We ran AM05 on rhombohedral HfTi3C3Si (R3m) (+1% uniaxial strain along [0001]) and found that its density of electronic states g(E) within roughly 0.2 eV on either side of the Fermi level is 0.312 states/eV per atom.
When ZrW2C3 (Immm) (on the lattice of ZrTa2C3) is calculated with r2SCAN, the density of electronic states g(E) within roughly 0.2 eV on either side of the Fermi level is 0.427 states/eV per atom.
When tetragonal EuCo4As3 (P4/mmm) (on the lattice of EuCo4P3) is calculated with HSE06, the density of electronic states g(E) within roughly 0.2 eV on either side of the Fermi level is 0.267 states/eV per atom, the spin polarisation in the vicinity of the Fermi level is -0.52 % and the maximum local spin moment is 6.873 μB.
We ran revTPSS on tetragonal Nb2Au (I4/mcm) and found that its density of electronic states g(E) within roughly 0.2 eV on either side of the Fermi level is 0.955 states/eV per atom.
We ran r2SCAN on YPtAlGe (Cmcm) (-4.5% biaxial strain in the (001) plane) and found that its density of electronic states g(E) within roughly 0.2 eV on either side of the Fermi level is 0.402 states/eV per atom.
We ran rev-vdW-DF2 on monoclinic B4N2PSb (Cm) and found that its density of electronic states g(E) within roughly 0.2 eV on either side of the Fermi level is 0.136 states/eV per atom.
We ran r²SCAN+SOC on cubic TiRhCoTl (F-43m) and found that its density of electronic states g(E) within roughly 0.2 eV on either side of the Fermi level is 0.405 states/eV per atom, its maximum local spin moment is 1.487 μB and its maximum on-site orbital magnetic moment (absolute value) is 0.051 μB.
We ran PBEsol on La2Pt3Ag3 (Amm2) (+1.2% biaxial strain in the (001) plane) and found that its density of electronic states g(E) within roughly 0.2 eV on either side of the Fermi level is 0.497 states/eV per atom, its E_strain is 2.555 meV atom⁻¹ and its ⟨σ_∥⟩ (tension positive) is 1.602 GPa.
When orthorhombic CrFeH (Pmma) (+0.75% biaxial strain in the (100) plane) is calculated with HSE06, the density of electronic states g(E) within roughly 0.2 eV on either side of the Fermi level is 0.497 states/eV per atom.
We ran PBEsol on cubic VMnFeGa (F-43m) (+3.6% uniaxial strain along [111]) and found that its density of electronic states g(E) within roughly 0.2 eV on either side of the Fermi level is 0.705 states/eV per atom, its average Fermi velocity is 1.878 10⁵ m/s, its spin polarisation in the vicinity of the Fermi level is -83.45 %, its maximum local spin moment is 0.843 μB, its MCA energy (positive for easy-axis anisotropy) is 0.006 meV atom⁻¹ and its E_MCA/V (easy axis positive) is 0.078 MJ/m³.
When tetragonal IrRhGe4 (P4/mmm) (on the lattice of IrRhSn4) is calculated with r2SCAN, the density of electronic states g(E) within roughly 0.2 eV on either side of the Fermi level is 0.480 states/eV per atom.
When orthorhombic Lu2InSi2 (Immm) is calculated with HSE06, the density of electronic states g(E) within roughly 0.2 eV on either side of the Fermi level is 0.367 states/eV per atom.
We ran r²SCAN+rVV10 on AgPtAu6 (I4/mmm) (on the lattice of MgPtAu6) and found that its density of electronic states g(E) within roughly 0.2 eV on either side of the Fermi level is 0.335 states/eV per atom.
We ran HSE06 on tetragonal Ca2MgNi4Al3 (P-4m2) (+1.6% uniaxial strain along [001]) (remark: doubtful: the run may have ended in a false, metastable or unconverged electronic or spin state) and found that its density of electronic states g(E) within roughly 0.2 eV on either side of the Fermi level is 0.339 states/eV per atom.
When TiPt3Li2 (Cmmm) (on the lattice of TiPt3Au2) is calculated with r²SCAN+SOC, the density of electronic states g(E) within roughly 0.2 eV on either side of the Fermi level is 0.406 states/eV per atom.
When fluorite-type PtSn2 (Fm-3m) (+6.75% shear strain between [110] and [001]) is calculated with AM05, the density of electronic states g(E) within roughly 0.2 eV on either side of the Fermi level is 0.358 states/eV per atom, the average Fermi velocity is 8.264 10⁵ m/s, the E_strain is 9.507 meV atom⁻¹ and the stress in shear is 2.003 GPa.
When hexagonal Lu3O (P63/mcm) (on the lattice of Sc3O) is calculated with TM, the density of electronic states g(E) within roughly 0.2 eV on either side of the Fermi level is 0.811 states/eV per atom.
We ran LDA on tetragonal NbRu8 (I4/mmm) and found that its density of electronic states g(E) within roughly 0.2 eV on either side of the Fermi level is 1.131 states/eV per atom.
When tetragonal Hf3Mn2Ag (P4/mmm) (at 5 GPa) is calculated with r²SCAN+rVV10, the density of electronic states g(E) within roughly 0.2 eV on either side of the Fermi level is 0.605 states/eV per atom.
We ran r2SCAN on orthorhombic Sc2PSe (Pmmn) (+1.5% biaxial strain in the (001) plane, other dimensions held) and found that its density of electronic states g(E) within roughly 0.2 eV on either side of the Fermi level is 0.355 states/eV per atom, its E_strain is 6.304 meV atom⁻¹ and its ⟨σ_∥⟩ (tension positive) is 3.262 GPa.
When orthorhombic VB4 (Immm) (on the lattice of MnB4) is calculated with r2SCAN, the density of electronic states g(E) within roughly 0.2 eV on either side of the Fermi level is 0.282 states/eV per atom.
We ran HISS on tetragonal Ag2CuAl2 (I4/mmm) (on the lattice of Ag2CuIn2) and found that its density of electronic states g(E) within roughly 0.2 eV on either side of the Fermi level is 0.288 states/eV per atom.
When orthorhombic TiMo2TaSi4 (Pmm2) (-2.4% biaxial strain in the (100) plane) is calculated with r2SCAN (remark: doubtful), the density of electronic states g(E) within roughly 0.2 eV on either side of the Fermi level is 0.437 states/eV per atom and the E_strain is 16.98 meV atom⁻¹.
When orthorhombic tungsten digermanide (Fddd) is calculated with LDA, the density of electronic states g(E) within roughly 0.2 eV on either side of the Fermi level is 0.463 states/eV per atom.
We ran WC on hexagonal Fe6GaGe (P-6m2) (-3% biaxial strain in the (0001) plane, other dimensions held) and found that its density of electronic states g(E) within roughly 0.2 eV on either side of the Fermi level is 0.756 states/eV per atom, its spin polarisation in the vicinity of the Fermi level is 0.46 % and its maximum local spin moment is 2.099 μB.
When 1T-vanadium(IV) telluride (P-3m1) (+1% uniaxial strain along [0001]) is calculated with TM, the density of electronic states g(E) within roughly 0.2 eV on either side of the Fermi level is 0.743 states/eV per atom, the average Fermi velocity is 2.330 10⁵ m/s, the spin polarisation in the vicinity of the Fermi level is 49.15 % and the maximum local spin moment is 1.170 μB.
We ran SCAN on BaPd2Sb2 (I4/mmm) and found that its density of electronic states g(E) within roughly 0.2 eV on either side of the Fermi level is 0.404 states/eV per atom.
We ran LDA (VWN) on orthorhombic Hf4C3Se (Cmmm) and found that its density of electronic states g(E) within roughly 0.2 eV on either side of the Fermi level is 0.261 states/eV per atom.
When rhombohedral Ir4B (R-3m) (on the lattice of Pt4B) is calculated with LDA, the density of electronic states g(E) within roughly 0.2 eV on either side of the Fermi level is 1.018 states/eV per atom.
We ran MS-B86bl on monoclinic Co2NiCu2Al5 (Cm) (on the lattice of Ru2NiCu2Al5) and found that its density of electronic states g(E) within roughly 0.2 eV on either side of the Fermi level is 0.489 states/eV per atom.
When orthorhombic MnPt2Al (Cmmm) is calculated with PBEsol (remark: not the ground state), the density of electronic states g(E) within roughly 0.2 eV on either side of the Fermi level is 0.427 states/eV per atom, the average Fermi velocity is 4.517 10⁵ m/s, the spin polarisation in the vicinity of the Fermi level is -14.37 %, the G_H is 85.99 GPa, the Young's modulus E in the Hill approximation is 225.1 GPa and the maximum local spin moment is 3.613 μB.
When rhombohedral Ga4NAs2Sb (R3m) is calculated with PBEsol, the density of electronic states g(E) within roughly 0.2 eV on either side of the Fermi level is 0.142 states/eV per atom.